First-principles data

r2SCAN+rVV10 run on CoCp2 adsorbed on bare Cu(100), coverage 0.99 per nm², intact (remark: this method missed its lab check) finished: binding energy to the surface (negative if bound) = -1.23 eV
r2SCAN+rVV10 run on (110) surface of GaP, otherwise clean, reaction CH3* → CH2* + H* (decomposition of an adsorbed fragment; the group's H moves to a surface P atom that is three or more bonds from its site, and its C atom bonds to a surface Ga atom that is two bonds from its site) at two bonded surface atoms (Ga-CH3 and P-H), 1.25 nm² cell (remark: its k-points omit Γ, so the gap may be too wide) finished: vacuum-referenced highest occupied level of the unreacted slab = -5.62 eV, energy of the slab's lowest unoccupied state relative to the vacuum level before reaction = -3.71 eV
harmonic transition-state theory on r2SCAN+rVV10//rev-vdW-DF2 run on reaction MoO2(acac)2* → MoO(acac)2* + O* on Mo(110) precovered with 4.6 NH per nm², 1.75 nm² cell, acac: acetylacetonate (remark: the same calculation in rev-vdW-DF2 missed its lab check on clean surfaces' barriers; the barrier may be too high, as the path starts above the reactants' lowest state; the layer rearranges into a higher form than its reference, and a lower one may exist; may be too fast, as any rise to the separated fragments isn't counted) finished: log10 of the forward rate constant in s⁻¹ at 200 °C = 6.0, log10 of the forward rate constant in s⁻¹ at 300 °C = 7.3, log10 of the forward rate constant in s⁻¹ at 400 °C = 8.2, log10 of the reactive sticking coefficient at 300 °C, neglecting site blocking by the layer = 0.0
rev-vdW-DF2 run on BH2 adsorbed on Ru(10-15) precovered with 11.8 B per nm², 1.35 nm² cell finished: net charge of the adsorbed species by Bader analysis = -0.10 e, ΔΦ_ads = 0.02 eV, highest harmonic vibrational frequency of the adsorbate = 2517 cm⁻¹
harmonic transition-state theory on optB88-vdW//rev-vdW-DF2 run on elementary step SiI2N(CH3)2* → SiIN(CH3)2* + I* on the Si-terminated ZrSi2(021) surface, axes c < a < b (remark: the same calculation in rev-vdW-DF2 missed its lab check on barriers; no saddle was found on the path) finished: base-10 logarithm of the per-site reverse rate constant in s⁻¹ at 300 °C and unit coverages = 4.0
r2SCAN+rVV10 run on H-covered (0001) surface of InN, reaction Ga(C2H5)3(g) + H* → Ga(C2H5)2* + C2H6(g) (exchange with a surface group; the molecule's C atom bonds to the surface group's H atom, and the rest of the molecule stays on the surface) at a surface In atom, H on three top atoms in four, 1.30 nm² cell (remark: not checked against measurements) finished: E_ads of the unreacted molecule (negative = bound) = -1.29 eV, reaction energy ΔE, separated reactants → separated products = -1.88 eV, energy of reaction from isolated reactants to adsorbed products, before any product desorbs = -2.06 eV, desorption energy of the gas-phase product = 0.18 eV
r2SCAN run on TiSi [Pnma], Pd impurity, rich limits set by the pure elements or spontaneous vacancies, ignoring other compounds (remark: this method missed its lab check) finished: equilibrium activation energy Q for diffusion via Ti vacancies in the Ti-rich limit, measured from its lowest-energy site = 8.66 eV, equilibrium activation energy Q for diffusion via Ti vacancies in the Si-rich limit, measured from its lowest-energy site = 4.63 eV
r2SCAN ΔSCF on r2SCAN+rVV10 geometries run on clean Pd(111), surface Pd atom (bonded to H and 9 Pd; level with the adsorbate-free surface's top heavy atom; one of 2 alike) beside reacted HCl (split into Cl (on Pd) and H (on Pd)), coverage 0.95 per nm² (remark: other products may be lower) finished: BE(Pd 3d5/2) relative to the Fermi edge with single-line experimental calibration = 335.06 eV, binding energy offset of the palladium 3d5/2 photoemission peak from the substrate's own peak = -0.03 eV, initial-state part of BE(Pd 3d5/2) − BE(substrate Pd 3d5/2) = -0.33 eV, relaxation contribution to the Pd 3d5/2 chemical shift with respect to the substrate peak = 0.30 eV
r2SCAN+rVV10 run on SiHCl3 on C-type (bixbyite) Y2O3(111) after fluorination to 3.1 bridging F per square nanometre, coverage 0.52 per nm², intact (remark: at best metastable, as a reacted form is lower in r2SCAN+rVV10) finished: net charge of the adsorbed species by Bader partitioning = -0.03 e, shift in the local vacuum level above the surface upon adsorption = 0.45 eV
r2SCAN run on rutile TiO2, Mo_Ti center, net spin 0 μB at charge +2 and 1 μB at charge +1 (remark: depends on the cell's size; the host also self-traps holes; such barriers missed their lab check, and real ones can be far lower) finished: classical hole capture barrier at charge +1 from the configuration coordinate diagram = 0.20 eV
HSE06 run on MgO, Ga_Mg–Li_Mg complex, charge +1, spin 1/2, about Cs symmetry, nucleus: O with 6 Mg at 2.08 to 2.15 Å, 2.92 Å from the atom with the most spin, mean of 2 alike (remark: HSE06, which gave the structure, may spread the hole too far) finished: smallest-magnitude principal value of the ¹⁷O hyperfine tensor = 4.62 MHz, intermediate-magnitude principal value of the ¹⁷O hyperfine tensor = 4.66 MHz, ¹⁷O A-tensor eigenvalue of largest magnitude = -17.3 MHz, core-polarization contribution to the ¹⁷O isotropic hyperfine coupling constant = 6.03 MHz
r2SCAN+rVV10//rev-vdW-DF2 run on the reaction Al(C2H5)3F* + ZrF3* → Al(C2H5)2F* + Zr(C2H5)F3* on Al-terminated D023-ZrAl3(110) (remark: this method puts whole depositions too far uphill) finished: energy of reaction with all species adsorbed separately = -1.11 eV
r2SCAN on r2SCAN+rVV10 geometries run on OH-terminated α-cristobalite SiO2(101) bearing 4.9 single Si–OH groups per square nanometer, surface O atom (bonded to Si, and to V of the adsorbate; 0.3 Å below the adsorbate-free surface's top heavy atom) beside the adsorbed product of the step O-H* + V(NMe2)4 → O-V(NMe2)3* + HNMe2, coverage 0.61 per nm² (remark: the product may have lower forms) finished: Bader atomic charge q(O) in the electronic ground state = -1.44 e, final-state Bader charge of O, including the core-hole charge = -0.84 e
r2SCAN ΔSCF on r2SCAN+rVV10 geometries run on pristine α-Al2O3(0001), Cl atom (bonded to P; one of 3 alike) of intact adsorbed PCl3, coverage 0.73 per nm² (remark: not checked against measurements; at best metastable, as a reacted form is lower) finished: initial-state component of the Cl 2p3/2 binding energy shift with respect to Cl bound to P in gaseous PCl3 = 0.84 eV
PBEsol on r2SCAN+rVV10 geometries run on perovskite SrZrO3 with 1 Zn and 2 Ta both substituting for Zr per 8 formula units, lowest arrangement found, stress-free, space group P-1, pseudocubic axes a ≤ b ≤ c (remark: not checked against measurements) finished: ⟨Z*_aa⟩ of O = -2.78 e, mean oxygen dynamical effective charge along the b axis = -2.76 e, mean cc component of the Born effective charge tensor of O = -2.77 e
LDA run on gallium and yttrium co-doped AlN, hexagonal BN-like polymorph with planarity enforced, 12.5% and 12.5% of cation sites respectively, stress-free, one quasi-random Al36Ga6Y6N48 cell (remark: not checked against measurements) finished: energy relative to the wurtzite phase = 204.6 meV per formula unit